Computed values

YPd3N2I2 in Cc, -4.5% biaxial strain in the (001) plane; DFT (PBE); density of states within about 0.4 eV of the Fermi level 0.442 states/eV per atom; energy relative to the unstrained cell 19.00 meV/atom; mean in-plane stress, positive in tension -2.987 GPa
Ti7NiSi8 in Cm; SevenNet-l3i5 (machine-learned potential) (remark: without LO-TO splitting); highest zone-center phonon frequency 466 cm-1
trigonal Ti2HfPb3O9 in P-3m1, No. 164; MACE-MPA-0 (machine-learned potential); volume 13.3 Å³/atom
trigonal GeBi2Sb2Te7 in P-3m1, No. 164, -3% uniaxial strain along [11-20]; rev-vdW-DF2; lattice constant a 4.335 Å; lattice constant c 24.07 Å; density 7.030 g/cm³; mean distance to the nearest neighbour 3.040 Å; shortest distance from Te to its first shell of neighbours 2.988 Å; longest distance from Te to its first shell of neighbours 3.248 Å
orthorhombic Sn3HfO8 in C222, No. 21, -1.5% biaxial strain in the (001) plane; PBE0@PBE; calculated band gap 5.04 eV
monoclinic Ga2Al2P3As in Pm, No. 6; HSE06@PBE; calculated band gap 1.93 eV
Cu2TeSe in P-6m2; revPBE; lowest optical phonon at the zone centre (negative if imaginary) 73.99 cm⁻¹
Ti2TaNb2N5 in C2/m, +2% biaxial strain in the (010) plane; DFT (PBEsol); longest distance from Ti to its first shell of neighbours 2.217 Å; strain normal to the (010) plane -1.427 %
BiSbTe3, sheet, -0.75% biaxial strain in its plane; HSE06@PBE; calculated smallest direct gap 1.388 eV
orthorhombic CaF2 in Pnma, No. 62, at 2.5 GPa; DFT (PBEsol); enthalpy relative to the fluorite structure 24.66 meV/atom
TaSbO5 in P2/m; DFT (PBEsol); volume 13.7 Å³/atom
tetragonal NiAgZr2 in P4/mmm, No. 123; PET-OMat-S (machine-learned potential); shear modulus (Hill average) 22.15 GPa; Young's modulus (Hill average) 62.26 GPa; elastic constant C11 117.7 GPa; elastic constant C12 106.5 GPa; elastic constant C13 98.20 GPa; elastic constant C33 155.4 GPa
BaCaTi2O6 in P4/mmm, -2.4% biaxial strain in the (110) plane; PET-OMat-S (machine-learned potential); energy relative to the unstrained cell 16.30 meV/atom; mean in-plane stress, positive in tension -9.120 GPa
hexagonal TiSiC2 in P63mc, No. 186, +1.5% uniaxial strain along [0001]; DFT (PBE); energy relative to the unstrained cell 2.489 meV/atom; uniaxial stress, positive in tension 4.720 GPa
BaZnF4 in Cmc21, +1% uniaxial strain along [100]; r2SCAN meta-GGA; longest distance from Ba to its first shell of neighbours 2.993 Å; mean transverse strain -0.471 %
cubic Hg5Ca in F-43m, No. 216, on the lattice of CaGa5; DFT (PBE) (remark: doubtful); density of states at the Fermi level 0.366 states/eV per atom